A neutral Vac(Sc) center (site 1 of 2) in ordered Sc0.8Al0.2N (C2/m, no. 12) (30 atoms per supercell, pure elements as reference) was studied in MACE-MPA-0 (machine-learned potential), where its ΔEf equals 7.77 eV. The (11-20) surface of CuPt-ordered Ga2PAs (R3m) (4.0 Å film) was studied in PBE, where its ionization potential (IP) equals 5.42 eV.